[GGA-PBEsol] Au₂Rb₅CsBr₄ [C2/m], -1.5% biaxial strain in the (001) plane, other dimensions held: static permittivity = 5.5
[r2SCAN meta-GGA] LiLa2CuO2S2 [P-4m2], -1.6% biaxial strain in the (100) plane: static permittivity = 17.4